Task: estimate the vdW-DF2 result for Se substituting for As (Se_As) (site 2 of 2) in rhombohedral Ga₇P₃As₄ (space group R3, rhombohedral) (1 in 8) (remark: doubtful: it includes the strain energy of another functional's geometry).
Answer: substitutional energy 0.22 eV

Task: estimate the r²SCAN+rVV10 result for a sheet of CdAt2 (space group R-3m) (4 layers).
Answer: hole effective mass mh* harmonically averaged over directions 0.533 m_0

Task: estimate the r2SCAN meta-GGA result for the neutral In vacancy (V_In) (9-fold site) in trigonal La₃NiIn₅ (space group P31m, trigonal) (27-atom cell).
Answer: mean density of states in a window of roughly ±0.4 eV centred on EF 0.515 states/eV per atom

Task: estimate the SG4 result for TaSn2S2Se4 (space group C2/m).
Answer: mean density of states in a window of roughly ±0.2 eV centred on EF 0.210 states/eV per atom

Task: estimate the HSE06 hybrid DFT result for the (100) surface of orthorhombic CaHOF (space group Pmn2₁, orthorhombic) (8.8 Å film).
Answer: valence band maximum below the vacuum level 6.57 eV

Task: estimate the DFT (PBEsol) result for the (110) surface of zinc-blende CdSe (space group F-43m) (4.3 Å film).
Answer: calculated lowest direct band-gap energy E_dir 1.874 eV
Measurements on bulk CdSe (zincblende, F-43m) find a band gap of 1.7 eV (300 K).

Task: estimate the r²SCAN+rVV10 result for the (110) surface of ZrPbO4 (space group I41/a) (5.5 Å film).
Answer: electron affinity (EA) 5.32 eV

Task: estimate the GAM result for the neutral Cs vacancy (V_Cs) (8-fold site) in tetragonal Cs₃OsO₄ (space group I4/mmm, tetragonal) (32-atom cell, from the pure elements) (remark: doubtful: it includes the strain energy of another functional's geometry).
Answer: formation energy 1.34 eV

Task: estimate the r2SCAN meta-GGA result for the (11-20) surface of Mn2ZnC (space group R3m) (7.0 Å film) (remark: doubtful).
Answer: surface energy σ 1.89 J m⁻²

Q: What does HSE06 hybrid DFT give for the (100) surface of tetragonal Sc₂Zn₂Sn (space group P4/mbm, tetragonal) (10.2 Å film)?
A: The mean density of states in a window of roughly ±0.2 eV centred on EF is 0.488 states/eV per atom.

Q: What does optB88-vdW give for a neutral Tl vacancy in AgTlVF6 (space group F-43m) (36-atom cell)?
A: The mean density of states in a window of roughly ±0.4 eV centred on EF is 0.486 states/eV per atom, the spin polarisation near the Fermi level is 96.61 %, the net μ_spin per cell is 3 μB and the largest on-site spin moment is 0.733 μB.

Task: estimate the DFT (PBEsol) result for Sb substituting for Bi (6-fold site) in pilsenite (Bi4Te3) (space group R-3m) (6.25% Sb) (remark: doubtful: the k-points may have missed a band edge, or a crossing of bands).
Answer: calculated highest occupied to lowest unoccupied eigenvalue gap 0.026 eV

Task: estimate the HISS result for an isolated sheet of rhombohedral SrTl₂O₂ (space group R3̄m, rhombohedral) (1 layer).
Answer: electron affinity (EA) 2.64 eV

Task: estimate the DFT (PBEsol) result for monoclinic Mo₂Sn₂Se₅S₃ (space group Pm, monoclinic) (remark: doubtful: it includes the strain energy of another functional's geometry).
Answer: ΔE_mix vs. Pmmn MoSnS₄ and Pmmn MoSnSe₄ 1.708 meV per atom

Q: What does SevenNet-l3i5 (machine-learned potential) give for Cl substituting for Te (Cl_Te) in monoclinic Cd₄S₃Te (space group Cm, monoclinic) (1 in 4)?
A: The substitutional energy is -0.87 eV.

Q: What does HSE06 hybrid DFT give for the (100) surface of Pb3O4 (space group Pbam) (10.2 Å film)?
A: The average nearest-neighbor distance is 2.197 angstrom, the film thickness measured between the outermost atomic centers is 9.140 angstrom and the separation of the closest pair of atoms is 2.116 angstrom.

Q: What does SevenNet-l3i5 (machine-learned potential) give for rhombohedral CaZrNi₂Sb₂ (space group R3m, rhombohedral)?
A: The mean atomic volume is 20.7 Å3/atom.

Q: What does HSE06 hybrid DFT give for an isolated sheet of monoclinic YFeF₆ (space group C2/m, monoclinic) (1 layer)?
A: The valence band maximum below the vacuum level is 10.34 eV.

Q: What does DFT (PBEsol) give for Mg substituting for Zn (Mg_Zn) (4-fold site) in monoclinic LaZn₃In (space group C2/m, monoclinic) (1 in 18)?
A: The lattice parameter a is 6.188 angstrom, the lattice parameter b is 10.82 angstrom, the c-axis length is 6.164 angstrom, the average nearest-neighbor distance at the 4-coordinate dopant site is 2.673 angstrom and the per-atom volume change ΔV/V0 is 1.222 %.

Task: estimate the r2SCAN meta-GGA result for tetragonal Ta₄Ru₅Zn (space group P4/mmm, tetragonal) (remark: doubtful).
Answer: mean density of states in a window of roughly ±0.2 eV centred on EF 0.784 states/eV per atom

Task: estimate the r2SCAN meta-GGA result for the (010) surface of monoclinic InAlPSb (space group Cc, monoclinic) (17.0 Å film).
Answer: electron affinity (EA) 3.95 eV

Task: estimate the r2SCAN meta-GGA result for the (001) surface of tetragonal Nb₂Cu (space group P4/nmm, tetragonal) (9.0 Å film).
Answer: mean density of states in a window of roughly ±0.2 eV centred on EF 0.994 states/eV per atom

Task: estimate the PBE0 result for a neutral Mg antisite on the Y site (Mg_Y) (6-fold site) in orthorhombic MgY₂O₄ (space group Imma, orthorhombic) (28-atom cell).
Answer: calculated max. energy gap near EF 5.106 eV, calculated highest occupied to lowest unoccupied eigenvalue gap 0.000 eV, net μ_spin per cell 1 μB and largest on-site spin moment 0.109 μB

Task: estimate the DFT (PBEsol) result for the neutral Zn vacancy (V_Zn) (site 4 of 7) in trigonal HgZn₇S₄Te₄ (space group P3m1, trigonal) (48-atom cell) (remark: doubtful).
Answer: net μ_spin per cell 0.214 μB and largest on-site spin moment 0.020 μB

Task: estimate the PET-OMat-S (machine-learned potential) result for tetragonal Ti₈Mn₂Co₅Rh (space group I4/mmm, tetragonal).
Answer: mean atomic volume 13.4 Å3/atom

Task: estimate the PBEsol+D3 result for the neutral O vacancy (V_O) in monoclinic Ba₄Bi₂O (space group P2₁/m, monoclinic) (28-atom cell, from the pure elements) (remark: doubtful: it includes the strain energy of another functional's geometry).
Answer: formation energy 6.05 eV

Task: estimate the DFT (PBEsol) result for Ag substituting for Fe in FeSi (space group Pm-3m) (12.5% Ag).
Answer: spin polarisation near the Fermi level 12.51 %, net μ_spin per cell 0.499 μB and largest on-site spin moment 0.551 μB

Q: What does MACE-MPA-0 (machine-learned potential) give for the neutral Ca vacancy (V_Ca) in tetragonal CaYPd₆ (space group P4/mmm, tetragonal) (32-atom cell, from the pure elements)?
A: The formation energy is 3.63 eV.

Task: estimate the r2SCAN meta-GGA result for the neutral Al vacancy (V_Al) in a sheet of AlSCl (36-atom cell) (remark: doubtful).
Answer: net μ_spin per cell 3 μB and largest on-site spin moment 0.733 μB

Q: What does WC give for HfNbCN (space group P3m1)?
A: The mean density of states in a window of roughly ±0.4 eV centred on EF is 0.339 states/eV per atom.

Task: estimate the r2SCAN meta-GGA result for Fe substituting for Ir (site 1 of 2) in Sc4Ir3Ni (space group I4/mmm) (1 in 12).
Answer: mean density of states in a window of roughly ±0.4 eV centred on EF 0.404 states/eV per atom

Q: What does HSE06 hybrid DFT give for the (100) surface of tetragonal K₂MgSnTe₄ (space group I4̄2m, tetragonal) (17.1 Å film)?
A: The electron affinity (EA) is 4.03 eV.